Calculated properties

| crystal | symmetry | case | theory | remark | result |
|---|---|---|---|---|---|
| Ta(CH3)2Cl2(a) → Ta(CH3)2Cl(a) + Cl(a) on the Al-terminated (110) face of Al3Ta | - | - | r²SCAN+rVV10//rev-vdW-DF2 | this method puts whole depositions too far uphill | surface reaction energy ΔE, each adsorbate in its own cell 0.31 eV |
| bare (101) surface of anatase TiO2 | - | Cl atom (in ClMoO2; bonded to Mo, and to Ti of the surface) of the adsorbed product of the step MoO2Cl2 → MoO2Cl* + Cl*, 0.86 nm⁻² coverage | HSE06 ΔSCF on r²SCAN+rVV10 geometries | not checked against measurements; the product may have lower forms | ΔBE(Cl 2p3/2) vs. Cl bonded to Mo in MoO2Cl2(g) -1.33 eV |
| CH3N(CH2)CHCHN(CH2)CH3* ⟶ CH3N(CH2)CHCHN(CH2)CH2* + H* at the Ni-terminated (100) facet of δ-phase Ni2Si (lattice constants b < a < c) | - | - | rev-vdW-DF2 | this method missed its lab check | activation energy from the adsorbed reactant 1.12 eV |
| Σ75 (7-51)[11-2] symmetric tilt grain boundary in rock-salt TiN | - | - | DFT-r2SCAN | - | d_min(N-N) 2.47 Å; minimum N–Ti separation 1.90 Å; d_min(Ti-Ti) 2.77 Å |
| threefold-coordinated Si atom with one dangling bond and three Si neighbours, near the interface between SiO2 and Si(001) (model no. 3) | - | 0.8 Å into the Si from interface 2, total charge -1, reaction: Si-H + H in a bond of the channel → bare Si + H2 | DFT-HSE06 | one path at one site in one model; the bonds that change differ from those named; the products have a lower arrangement; this method missed its lab check | activation energy of the reverse reaction 0.49 eV |
| C (carbon) | #227 | point defect Mo(C), charge q = 0, 2S = 2 | HSE06 (partly with r²SCAN force constants) + T-matrix and Boltzmann transport | the same calculation in r2SCAN missed its lab check; leaves out scattering by the defect's spin or reorientation; rough, as it's largely extrapolated to long waves; from a small supercell, whose images affect the defect strongly | κL at room temperature with 1 × 10²¹ defects/cm³ 126 W m⁻¹ K⁻¹ |
| a-In–Ga–Zn–O with cation ratio In:Ga:Zn = 1:4:1 | - | Ga atom (bonded to 5 O at 1.89 to 2.00 Å), defect-free, melt-quenched sample 2 | LAK on r²SCAN geometries | such values missed their lab check; a learned potential made the glass | nuclear quadrupole coupling constant C_Q of ⁷¹Ga 11.5 MHz |
| CuAu-ordered GaAlAs2 | P-4m2 | Pb on Al's site, an ordered alloy | r²SCAN with HSE06 band edges | spin-orbit coupling matters here, and is left out; this method missed its lab check | (1+/0) level relative to the valence band maximum 1.39 eV; (1+/0) level's depth below the conduction band minimum 0.46 eV |
| gas-phase reaction Al(CH3CH(CH2)CH3)2(acac) → Al(CH3C(O)CHC(CH2)O)(CH3CH(CH2)CH3) + CH3CH(CH3)CH3 | - | acac: acetylacetonate | r²SCAN+rVV10//PBE0-D3(BJ) | the same calculation in ωB97M-V missed its lab check on main-group barriers | enthalpy of activation at 298 K for a single step 202.5 kJ/mol |
| gas-phase dissociative electron attachment e⁻ + PhEt → Ph⁻ + C2H5 | - | parent molecule: ethylbenzene | PBE0-D3(BJ)//ωB97X-D3(BJ) | not checked against measurements | 0 K thermochemical threshold energy 3.28 eV |
| interstitial Pb impurity in carbon-doped silicon oxide (SiCOH) with 2 CH3 per 3 Si | - | q = +1, midgap Fermi level, mean over the most stable site in each supercell | DFT-r2SCAN | not checked against measurements; the glass is a bond-switching model | solution energy relative to bulk Pb 1.99 eV; solution energy (atomic Pb reference) -0.83 eV |
| 4H-SiC | P63mc | vanadium (V, which isn't a vacancy) on Si's site, on the quasi-cubic site of Si, net spin 1 μB at charge 0 and 2 μB at charge -1 | HSE06 + one-dimensional multiphonon theory | from an extrapolated curve; other routes probably dominate; such values missed their lab check badly, and real capture can be far faster | hole capture cross section by direct multiphonon emission at room temperature for the defect in charge state -1 1.2e-22 cm²; hole capture cross section by direct multiphonon emission at 150 K for the defect in charge state -1 1.6e-22 cm²; hole capture cross section by direct multiphonon emission at 450 K for the defect in charge state -1 2.1e-22 cm²; hole capture coefficient Cp at room temperature by direct multiphonon capture, initial charge state -1 1.1e-15 cm³/s; local Arrhenius activation energy of the cross-section for capturing a hole at charge -1, near 300 K 0.01 eV |